1. Si(001)/SiO₂ interface, Si dangling bond (backed by three Si, a model of the Pb1 centre) near the interface, 0.6 Å into the Si from interface 2, total charge 0, reaction: Si• + H2 → Si-H + H: HISS (remark: one path at one site in one model; the products have a lower arrangement; the same calculation in HSE06 missed its lab check) Ea,rev 0.07 eV, reaction energy, ΔE 0.95 eV